Calculated properties

According to r²SCAN, tetragonal CaPtN (space group P4_2/mmc, tetragonal) (same cell size and shape as BaPtN) has a mean distance to the nearest neighbour of 2.240 Å and a mean distance from the Ca site to its 4 nearest neighbours of 2.859 Å.
According to r²SCAN, TiNbO4 (space group I-4m2) (on the lattice of HfNbO4) has a mean distance to the nearest neighbour of 2.034 Å and a mean distance from the Ti site to its 6 nearest neighbours of 2.078 Å.
At the HSE06 level, PbHg2Zn3Se6 (space group Pmm2) (on the lattice of CdHg2Zn3Se6) shows a mean distance to the nearest neighbour of 2.524 Å and a mean distance from the Pb site to its 4 nearest neighbours of 2.876 Å.
According to r²SCAN, NiAg5In4 (space group C2/m) (+2.4% biaxial strain in the (001) plane, other dimensions held) has a mean distance to the nearest neighbour of 2.720 Å, a shortest distance from Ni to its first shell of neighbours of 2.622 Å and a longest distance from Ni to its first shell of neighbours of 2.790 Å.
According to r²SCAN, V5RhIn2 (space group P-4m2) (+4.5% shear strain between [100] and [001]) has a mean distance to the nearest neighbour of 2.513 Å, a shortest distance from Rh to its first shell of neighbours of 2.491 Å and a longest distance from Rh to its first shell of neighbours of 3.104 Å.
At the r²SCAN level, tetragonal SrAu2GaAl (space group I-4m2, tetragonal) (same cell size and shape as SrPt2GaAl) shows a mean distance to the nearest neighbour of 2.696 Å and a mean distance from the Au site to its 5 nearest neighbours of 2.584 Å.
At the r²SCAN level, hexagonal LaAgSb (space group P6_3/mmc, hexagonal) (same cell size and shape as LaCuSb) shows a mean distance to the nearest neighbour of 2.849 Å and a mean distance from the Ag site to its 7 nearest neighbours of 2.913 Å.
At the PBEsol level, tetragonal MnMo7 (space group P4/mmm, tetragonal) (+1.6% biaxial (100) strain at constant perpendicular cell length) shows a mean distance to the nearest neighbour of 2.693 Å, a shortest distance from Mn to its first shell of neighbours of 2.691 Å and a longest distance from Mn to its first shell of neighbours of 2.721 Å.
According to HSE06, FeSbTe (space group P21/c) (+2.25% uniaxial strain along [100], other dimensions held) has a mean distance to the nearest neighbour of 2.514 Å, a shortest distance from Fe to its first shell of neighbours of 2.471 Å and a longest distance from Fe to its first shell of neighbours of 2.636 Å.
According to r2SCAN+rVV10, trigonal VMo2Se4Te2 (space group P3m1, trigonal) (same cell size and shape as NbMo2Se4Te2) has a mean distance to the nearest neighbour of 2.597 Å and a mean distance from the V site to its 6 nearest neighbours of 2.524 Å.
At the r2SCAN+rVV10 level, trigonal ordered Ge0.5Si4.5C (space group P3m1, trigonal) (same cell size and shape as SnSi9C2) shows a mean distance to the nearest neighbour of 2.195 Å and a mean distance from the Ge site to its 4 nearest neighbours of 2.382 Å.
According to r²SCAN, tetragonal MnRh2Ga (space group I4/mmm, tetragonal) (same cell size and shape as VRh2Ga) has a mean distance to the nearest neighbour of 2.631 Å and a mean distance from the Mn site to its 12 nearest neighbours of 2.691 Å.